Computed values

crystal  space group  case  theory  remark  result  expt.
orthorhombic InGa2N3  Cmc2_1  -  r²SCAN+D3(BJ)  -  reciprocal of the direction-averaged inverse hole effective mass 0.377 m_e; ω_max(Γ) of the simulation cell 677.2 1/cm  -
B6C3SeS2  -  atomically thin sheet  r²SCAN+rVV10  -  reciprocal of the direction-averaged inverse hole effective mass 0.358 m_e  -
monoclinic Sn2GeSe6  C2/m  atomically thin sheet, 1 layer  SCAN  -  reciprocal of the direction-averaged inverse hole effective mass 0.378 m_e  -
monoclinic ordered In0.4Sc0.6N  C2/m  -  PBEsol  -  reciprocal of the direction-averaged inverse hole effective mass 0.500 m_e  -
As4SeS5  -  sheet  PBEsol  -  reciprocal of the direction-averaged inverse hole effective mass 0.520 m_e; enthalpy of mixing from the two-dimensional end members As2Se3 and As2S3 of the same structure type -5.565 meV per atom  -
rhombohedral ordered In0.5Ga0.5AlSe3  R3  -  PBEsol  doubtful: the gap is so narrow that the bands may be inverted  reciprocal of the direction-averaged inverse hole effective mass 0.478 m_e  -
tetragonal ordered PbHf0.5Ti0.5O3  I4/m  -  LDA  doubtful  reciprocal of the direction-averaged inverse hole effective mass 0.715 m_e  -
monoclinic ordered Sc0.4In0.2Al0.4N  Cm  -  vdW-DF-cx  -  reciprocal of the direction-averaged inverse hole effective mass 0.556 m_e  -
monoclinic ordered In0.5Ga0.5AlS3  Cm  -  PBE  doubtful  reciprocal of the direction-averaged inverse hole effective mass 1.123 m_e  -
monoclinic Y3Sc2InN6  Cm  -  LDA  -  reciprocal of the direction-averaged inverse hole effective mass 0.572 m_e  -
orthorhombic Rb2KAsCl3F3  Fmm2  -  r2SCAN  -  reciprocal of the direction-averaged inverse hole effective mass 3.707 m_e  -
trigonal H2CdO2  P-3m1  atomically thin sheet, 2 layers  PBE+D3(BJ)  doubtful  reciprocal of the direction-averaged inverse hole effective mass 1.158 m_e  -
gamma-indium monoselenide  R3m  -  PBE  doubtful: the gap is so narrow that the bands may be inverted  reciprocal of the direction-averaged inverse hole effective mass 0.096 m_e  hole mass = 0.73 m_e (γ, in the basal plane, photoluminescence)
orthorhombic lithium aluminate  Pna2_1  -  r2SCAN  -  reciprocal of the direction-averaged inverse hole effective mass 2.969 m_e  -
RbH2ZnOI3  Cc  -  LDA  -  reciprocal of the direction-averaged inverse hole effective mass 0.865 m_e  -
La4AsN3  Pm-3m  -  r2SCAN  doubtful: the gap is so narrow that the bands may be inverted  reciprocal of the direction-averaged inverse hole effective mass 0.154 m_e  -
monoclinic ordered WS0.25Se1.75  Cm  atomically thin sheet, 1 layer  r²SCAN+D3(BJ)  -  reciprocal of the direction-averaged inverse hole effective mass 0.419 m_e  -
trigonal ordered AlP0.5As0.5  P3m1  -  PBE  -  reciprocal of the direction-averaged inverse hole effective mass 0.325 m_e  -
rhombohedral lutetium oxide  R-3c  -  rVV10  -  reciprocal of the direction-averaged inverse hole effective mass 1.436 m_e  -
rhombohedral boron nitride  -  atomically thin sheet, 1 layer  PBEsol  -  reciprocal of the direction-averaged inverse hole effective mass 0.626 m_e  -
monoclinic Sn2PbGeSi4O16  Cm  -  r2SCAN  -  reciprocal of the direction-averaged inverse hole effective mass 1.571 m_e; ΔH_mix relative to SnGeSi2O8 (Pm) and SnPbSi2O8 (Pm) 8.458 meV per atom  -
trigonal MgZn2Cd3O6  P3m1  -  r2SCAN  -  reciprocal of the direction-averaged inverse hole effective mass 0.492 m_e  -
tetragonal Li2CuVS4  P-42m  -  PBEsol  doubtful  reciprocal of the direction-averaged inverse hole effective mass 1.619 m_e  -
Pd2As3P  P1  -  LDA  doubtful: the gap is so narrow that the bands may be inverted  reciprocal of the direction-averaged inverse hole effective mass 0.200 m_e  -
CsKSn4Cl10  I422  -  r2SCAN  -  reciprocal of the direction-averaged inverse hole effective mass 1.730 m_e  -
monoclinic ZrSnSi2O8  Cm  -  PBE  doubtful  reciprocal of the direction-averaged inverse hole effective mass 2.916 m_e  -
ScGa2In3N6  C2/m  -  PBEsol  -  reciprocal of the direction-averaged inverse hole effective mass 0.601 m_e; polycrystalline shear modulus in the Voigt-Reuss-Hill approximation 104.2 GPa; Hill-averaged Young's modulus 265.4 GPa; ω_max(Γ) of the simulation cell 593.4 1/cm; ΔH_mix relative to ScInN2 (R-3m) and GaInN2 (R-3m) 9.388 meV per atom; ν_H 0.274  -
cubic Pb2ZrSnO6  Fm-3m  -  PBE  doubtful  reciprocal of the direction-averaged inverse hole effective mass 1.614 m_e  -
In4AlAs2P2Sb  C2  -  PBEsol+D3  -  reciprocal of the direction-averaged inverse hole effective mass 0.094 m_e; ΔH_mix relative to In4AlP4Sb (I-4) and In4AlAs4Sb (I-4) 0.741 meV per atom  -
orthorhombic SnPtS4  Imma  -  SCAN  -  reciprocal of the direction-averaged inverse hole effective mass 0.634 m_e  -
HfS2  -  sheet  PBEsol  -  reciprocal of the direction-averaged inverse hole effective mass 0.237 m_e  -
rhombohedral tungsten ditelluride  R3m  -  rev-vdW-DF2  -  reciprocal of the direction-averaged inverse hole effective mass 1.329 m_e  -